Computed values

crystal & space group & system & functional & K$_{0}$ [GPa] \\
\hline
Rb$_{3}$ClBr$_{2}$ & P-3m1 & at the lattice parameters of Cs$_{3}$ClBr$_{2}$ & HSE06 & 5 \\